Calculated properties

Compound & System & Method & Remark & Transition-state energy relative to that on the clean surface, both referenced to the gas phase [eV] \\
\hline
AlCl3* dissociation to AlCl2* and Cl* on the Al/Sc-terminated Al3Sc(111) surface at a preadsorbed I coverage of 5.2 nm⁻² & periodic surface cell of 1.16 square nanometres & RPBE//rev-vdW-DF2 & the saddle has no imaginary mode on a rigid slab; the layer rearranges into a higher form than its reference, and a lower one may exist; it binds differently on the clean surface & 1.60 \\
N2H4* → NH2NH* + H* on Cp-precovered Rh(111) (1.9 Cp/nm²) & periodic surface cell of 1.57 square nanometres & r2SCAN+rVV10//rev-vdW-DF2 & the same calculation in rev-vdW-DF2 missed its lab check on clean surfaces' barriers; the slab's lower magnetic state isn't used; the clean surface's cell may differ in width & 0.33 \\
reaction Ni(iPr-amd)2* → Ni(iPr-amd)* + iPr-amd* on Al/Ni-terminated NiAl(110) precovered with 7.3 CH3 per nm² & 1.64 nm² cell, iPr-amd: N,N'-diisopropylacetamidinate & rev-vdW-DF2 & this method missed its lab check on clean surfaces' barriers; the barrier may be too high, as the path starts above the reactants' lowest state; the clean surface was searched harder than the layer; only an estimate, as no saddle converged; it binds differently on the clean surface & 3.50 \\
SiH3N(CH3)2(ads) → N(CH3)2(ads) + SiH3(ads) on TaSi2(10-12) (Si termination, Ta precoverage 17.7 nm⁻²) & periodic surface cell of 1.53 square nanometres & optB88-vdW//rev-vdW-DF2 & the same calculation in rev-vdW-DF2 missed its lab check on clean surfaces' barriers; the layer has a lower arrangement that the search missed; the clean surface's value is doubtful; further bonds break past the saddle & -2.13 \\
fragmentation of surface-bound Ru(CO)4 into surface-bound Ru(CO)3 and CO on the (0001) face of ruthenium initially covered by 7.9 CO/nm² & periodic surface cell of 1.02 square nanometres & rev-vdW-DF2 & this method missed its lab check on clean surfaces' barriers; only an estimate, as no saddle converged; the clean surface's value is doubtful & 0.70 \\
reaction Co(Me-amd)2* → Co(CH3NC(CH3)NCH2)(Me-amd)* + H* on Co/Si-terminated CoSi(100) precovered with 5.1 CH3 per nm² & 1.56 nm² cell, Me-amd: N,N'-dimethylacetamidinate & optB88-vdW//rev-vdW-DF2 & the same calculation in rev-vdW-DF2 missed its lab check on clean surfaces' barriers; the clean surface was searched harder than the layer; it binds differently on the clean surface & 1.95 \\
reaction Si3H8* + F* → SiH3SiH2SiH2* + HF* on Si-terminated NbSi2(10-12) precovered with 16.3 F per nm² & periodic surface cell of 1.53 square nanometres & rev-vdW-DF2 & this method missed its lab check on clean surfaces' barriers; the layer has a lower arrangement that the search missed; the surface itself rearranges; the layer rearranges into a lower form than its reference; may include a further rebuilding of the surface; it binds differently on the clean surface; the clean surface's value is doubtful & 1.68 \\
N2H4(ads) → NH2NH(ads) + H(ads) on acetylacetonate-covered Ir(211) (1.6 ligands/nm²) & 1.82 nm² cell, acac: acetylacetonate & optB88-vdW//rev-vdW-DF2 & the same calculation in rev-vdW-DF2 missed its lab check on clean surfaces' barriers; the layer has a lower arrangement that the search missed; the layer rearranges into a lower form than its reference; the search may have missed a lower arrangement of the layer; the clean surface's cell may differ in width & 0.05 \\
elementary step SiH4* → SiH3* + H* on the F-precovered (5.7 per nm²) Si-terminated PtSi(011) surface, axes b < a < c & periodic surface cell of 1.58 square nanometres & RPBE//rev-vdW-DF2 & the layer has a lower arrangement that the search missed; the surface itself rearranges; counts from the reactant's rearranged layer; it binds differently on the clean surface & 0.34 \\
reaction Co(acac)2* → Co(acac)* + acac* on Al/Co-terminated CoAl(110) precovered with 5.0 CH3 per nm² & 1.6 nm² cell, acac: acetylacetonate & optB88-vdW//rev-vdW-DF2 & the same calculation in rev-vdW-DF2 missed its lab check on clean surfaces' barriers; the layer rearranges into a higher form than its reference, and a lower one may exist; the clean surface was searched harder than the layer; getting through the layer probably has a higher barrier; only an estimate, as no saddle converged; it binds differently on the clean surface & 0.64 \\
the reaction CO2* → CO* + O* on Si-terminated Mo3Si(110) precovered with 17.0 O per nm² & 1.35 nm² cell & r2SCAN+rVV10//rev-vdW-DF2 & the same calculation in rev-vdW-DF2 missed its lab check on clean surfaces' barriers; the layer has a lower arrangement that the search missed; the surface itself rearranges; counts from the reactant's rearranged layer; the top may be too high, as its layer is in a higher form than the reactant's; the search may have missed a lower arrangement of the layer; may include a further rebuilding of the surface; it binds differently on the clean surface & 1.47 \\
surface reaction MoO2Br2_ads → MoO2Br_ads + Br_ads on Mo(321) with 5.4 × 10¹⁴ cm⁻² of preadsorbed Al & periodic surface cell of 1.11 square nanometres & RPBE//rev-vdW-DF2 & the clean surface's value is doubtful & 1.41 \\